First-principles data

vdW-DF-cx run on CsRbPdSe₂ (space group C2/m, monoclinic) finished: mh* (harmonic average over directions) = 1.317 m0
DFT (LDA) run on FeCo2S4 (space group I41/amd), neutral S vacancy, 28-atom cell finished: density of states N(E) averaged over approximately EF ± 0.4 eV = 0.861 states/eV per atom, DOS spin polarization near EF = -22.33 %, total spin magnetic moment of the cell = 9.101 μB, largest local magnetic moment (spin contribution) = 2.974 μB
DFT (LDA) run on CuIrGeS4 (space group Imma) finished: calculated widest gap in the density of states around EF = 0.545 eV, calculated energy gap between occupied and unoccupied states = 0.545 eV
DFT (r2SCAN) run on ordered ReO3-type FeZrF₆, neutral Zr-site vacancy (VZr), simulation box of 32 atoms (remark: doubtful: the run may have ended in a false, metastable or unconverged electronic or spin state) finished: density of states N(E) averaged over approximately EF ± 0.4 eV = 0.246 states/eV per atom
hybrid DFT (HSE06) run on MgTi2O4 (space group Fd-3m) finished: density of states N(E) averaged over approximately EF ± 0.4 eV = 0.339 states/eV per atom
hybrid DFT (HSE06) run on La2Pt2Ge3 (space group P21/m), Y substituting for La (9-fold site), 1 in 8 finished: density of states N(E) averaged over approximately EF ± 0.4 eV = 0.287 states/eV per atom
SCAN+rVV10 run on BiSF (space group Pnma, orthorhombic), Sb on the Bi site (SbBi), substitution level 1/8 finished: calculated widest gap in the density of states around EF = 1.944 eV, calculated energy gap between occupied and unoccupied states = 1.944 eV
DFT (r2SCAN) run on Ca6HfSe2S6 (space group Fm-3m) finished: average electron effective mass = 0.57 m0
DFT (r2SCAN) run on Rh₅Cu (space group C2/m, monoclinic), (110) face, 13.6 Å slab finished: work function φ = 4.6 eV
DFT (PBEsol) run on Ga₇Te₁₀ (space group R32, rhombohedral), Cu on the Te site (CuTe) (site 1 of 5), substitution level 1/20 finished: unit-cell parameter a = 13.96 Å, c-axis length = 17.42 Å, average distance from the dopant site to its 3 nearest neighbors = 2.501 Å, relative change in mean atomic volume = -6.345 %
rVV10 run on Zr₃VS₈ (space group R3̄m, rhombohedral), 2D sheet, number of layers: 1 finished: energy of cleavage = 0.4 J/m2
HSE12s+SOC run on InGaAl₂O₆ (space group C2/c, monoclinic), (001) face, 7.8 Å slab finished: conduction band minimum below the vacuum level = 4.7 eV
DFT (r2SCAN) run on Pd3Ag (space group P63/mmc), (0001) surface, 9.1 Å film finished: surface energy γ = 1.3 J/m2
DFT (r2SCAN) run on Zr₅Sn₃C (space group P6₃/mcm, hexagonal), Sb on the Sn site (SbSn), substitution level 1/12 finished: density of states N(E) averaged over approximately EF ± 0.4 eV = 0.507 states/eV per atom
hybrid DFT (HSE06) run on Mg₂Ru₂Sn, (100) thin film, approximately 10 Å thick, indexed in the ordered unit cell, with Ag on the outermost Mg sites (remark: doubtful: the cells may be in different spin or electronic states, so their differences needn't come from the stated change) finished: work function φ = 4.3 eV
SOGGA run on rutile (titanium(IV) oxide), Cr on the Ti site (CrTi), substitution level 1/8 finished: total spin magnetic moment of the cell = 2.001 μB, largest local magnetic moment (spin contribution) = 1.878 μB
DFT (PBEsol) run on HfTiSb (space group P4/nmm, tetragonal), neutral Hf-site vacancy (VHf), simulation box of 24 atoms finished: density of states N(E) averaged over approximately EF ± 0.4 eV = 0.731 states/eV per atom
DFT (r2SCAN) run on Sc₃RuCo₂Sn₃ (space group P6̄2m, hexagonal) finished: unit-cell parameter a = 7.422 Å, c-axis length = 3.408 Å
HISS+SOC run on TlPbBr₃ (space group Cmcm, orthorhombic), (100) face, 8.7 Å slab finished: IP = 6.8 eV
AM05 run on ordered Ga₀.₆Al₀.₄As (space group I4̄m2, tetragonal) finished: calculated widest gap in the density of states around EF = 0.970 eV, calculated energy gap between occupied and unoccupied states = 0.970 eV; vs experimental value: Ga0.6Al0.4As (alloy, F-43m): band gap = 1.92 eV (film, 296 K, band-edge photoluminescence peak energy, composition by AES)
DFT (PBEsol) run on BaAg₂Zn₂ (space group I4/mmm, tetragonal), (100) face, 7.1 Å slab (remark: doubtful) finished: density of states N(E) averaged over approximately EF ± 0.2 eV = 0.410 states/eV per atom
r2SCAN+D3(BJ) run on AlAs (aluminium arsenide) (space group P4₂/mnm, tetragonal), Si on the As site (SiAs), substitution level 1/16 (remark: doubtful: it includes the strain energy of another functional's geometry) finished: substitutional energy = 2.5 eV
optB88-vdW run on Pd₂Sn (space group Pnma, orthorhombic), W on the Sn site (WSn), substitution level 1/8 (remark: doubtful: it includes the strain energy of another functional's geometry) finished: substitutional energy = 2.6 eV
PBEsol+D3 run on ordered In₀.₂Ga₀.₈As (space group Cm, monoclinic), neutral As-site vacancy (VAs) (site 3 of 5), simulation box of 30 atoms (remark: doubtful) finished: total spin magnetic moment of the cell = 0.333 μB, largest local magnetic moment (spin contribution) = 0.029 μB